Computed values

compound & symmetry & system & method & remark & result \\
\hline
In$_{0.8125}$Al$_{0.125}$Ga$_{0.0625}$As/In$_{0.3125}$Al$_{0.6875}$As$_{0.25}$Sb$_{0.75}$ heterostructure grown on In$_{0.875}$Al$_{0.125}$As(001) & - & - & HSE06 with spin–orbit coupling & - & conduction band offset of In$_{0.3125}$Al$_{0.6875}$As$_{0.25}$Sb$_{0.75}$ with respect to In$_{0.8125}$Al$_{0.125}$Ga$_{0.0625}$As 1.15 eV; valence band offset of In$_{0.8125}$Al$_{0.125}$Ga$_{0.0625}$As with respect to In$_{0.3125}$Al$_{0.6875}$As$_{0.25}$Sb$_{0.75}$ -0.393 eV; computed energy gap of In$_{0.8125}$Al$_{0.125}$Ga$_{0.0625}$As 0.559 eV; computed energy gap of In$_{0.3125}$Al$_{0.6875}$As$_{0.25}$Sb$_{0.75}$ 1.32 eV \\
bcc Mo(110) on cubic ZnS(110) & - & - & r2SCAN+rVV10 & this method failed a lab check: work of separation & work per unit area to separate the interface into two free surfaces 2.19 J/m^2 \\
In0.1875Ga0.8125As0.625Sb0.375/Al0.5Ga0.5As0.25Sb0.75 on Al0.5Ga0.5As0.25Sb0.75(001) & - & - & HSE06 with spin–orbit coupling & - & conduction band offset of Al$_{0.5}$Ga$_{0.5}$As$_{0.25}$Sb$_{0.75}$ with respect to In$_{0.1875}$Ga$_{0.8125}$As$_{0.625}$Sb$_{0.375}$ 0.817 eV; valence band offset of In$_{0.1875}$Ga$_{0.8125}$As$_{0.625}$Sb$_{0.375}$ with respect to Al$_{0.5}$Ga$_{0.5}$As$_{0.25}$Sb$_{0.75}$ 0.118 eV; computed energy gap of In$_{0.1875}$Ga$_{0.8125}$As$_{0.625}$Sb$_{0.375}$ 0.322 eV; computed energy gap of Al$_{0.5}$Ga$_{0.5}$As$_{0.25}$Sb$_{0.75}$ 1.26 eV \\
HfRuRh2In2 & P4mm & partner: GaN(10-10), face: (0 0 1) & r2SCAN with HSE06's edges & - & n-type Schottky barrier height on GaN(10$\bar{1}$0) (r2SCAN with HSE06 band edges) 1.44 eV; p-type Schottky barrier height on GaN(10$\bar{1}$0) (r2SCAN with HSE06 band edges) 1.76 eV \\